Calculated properties

| Compound | Space group | System | Functional | Remark | Result |
|---|---|---|---|---|---|
| rupture of the Si–Cl bond of the post-halogen-etch silicon model cluster Si(SiH3)3–Cl by HF(aq) | - | 1 further explicit water, etchant at 1 mol/L, associative path | ωB97M-V/SMD//B3LYP-D4 | this method missed its lab check | free energy of activation ΔG_act (25 °C, max. rise from reactants or any prior minimum) 42.2 kJ/mol; log10 of the Eyring rate constant per bond (s⁻¹) at 25 °C and 1 M etchant 5.4; log k2 (Eyring, per bond, k2 in M⁻¹ s⁻¹, 25 °C, infinite dilution) 5.4 |
| polar orthorhombic (Pca21) Hf0.75Zr0.25O2 with Ga on 12.5% of the cation sites and compensating vacancies on 3.12% of the O sites | - | stress-free, one quasi-random Hf21Zr7Ga4O62 cell, uniform polarization reversal with the polar and spacer layers swapping roles | PBEsol | the same calculation in r2SCAN+rVV10 missed its lab check; real films switch at far lower fields | forward intrinsic coercive field (maximum-slope estimate from the switching path) 12.6 MV/cm; intrinsic Ec from the steepest slope of the path (backward) 5.8 MV/cm |
| isolated slab with 6 metal-atom layers built from bulk non-polar Pbcn Hf0.5Zr0.5O2 in the (010) orientation | - | indexed on a 4.9 × 5.7 × 5.2 Å cell, Hf and Zr in alternate planes, with 1 H2O taken up on each face per 26 Å² cell | HSE06 on r2SCAN+rVV10 geometries | not checked against measurements; it may have no barrier to the lower form; sensitive to the arrangement of H; only metastable; the k-mesh can miss a band edge | electron affinity (E_vac − EC), higher-E_vac face 2.15 eV; E_vac − E_CBM on the side where the vacuum level is lower 1.63 eV |
| amorphous GaF3 | - | ligand transfer F* + Sn(acac)2 → acac* + SnF(acac), which hands acac to a top Ga atom (originally bonded to 5 F), 1.39 nm² cell | HSE06-D3(BJ)//r2SCAN+rVV10 | not checked against measurements; one site of one small amorphous model | energy of the deepest well located, relative to the separated reactants -2.96 eV; energy of the separated products relative to the most strongly bound state found 1.79 eV |
| solid Fe(C10H12O)(CO)3 (C10H12O has SMILES CC(=O)C=CC1=CCCC=C1) | - | molecular crystal, space group P21/c, 4 formula units per primitive cell | rev-vdW-DF2 | - | mean Fe–C bond distance 1.971 Å; intermolecular d_min(O···H) 2.29 Å; shortest H···H contact between neighboring molecules 2.23 Å; intermolecular d_min(C···H) 2.82 Å; intermolecular d_min(Fe···O) 4.03 Å |
| 4H-SiC | P63mc | interstitial H, 4H polytype, charge +1 | HSE06 (partly with r2SCAN force constants) + T-matrix | not checked against measurements; the defect's scattering is probably a little low; a charged defect's resonance can depend on the cell's size; rough, as an atom is too loosely held to be harmonic | frequency of the lowest phonon-scattering resonance, sharp or broad, determined from scattering phase shifts 4.1 THz |
| SiO2/Si(001) structure after nitridation | - | O atom (bonded to 1 P at 1.63 Å and 1 Si at 1.63 Å with an angle of 126°; bonded to the added P; 4.4 Å into the amorphous SiO2 from the other interface) at a Si dangling bond (backed by three O) with P in place of the Si (charge 0; 5.9 Å into the amorphous SiO2 from the interface) in a stack | r2SCAN ΔSCF on HSE06 geometries | atoms' shifts narrowly missed their lab check; one small model of the interface | ΔBE(O 1s) vs. the interior mean of defect-free amorphous SiO2 -0.29 eV |
| the aqueous oxidation of the Si-Ge bond of Si(GeH3)(OH)2-GeH3 (a cluster model of SiGe) by H2O2 | - | no further explicit waters, etchant at 1 mol/L, one-step oxidation | B3LYP-D4/C-PCM | this method missed its lab check; ωB97M-V's barriers for Ge and SiGe are far above those from measured etch rates | Gibbs free energy rise ΔG (25 °C, between the two barrier-defining points of ωB97M-V) 107.7 kJ/mol |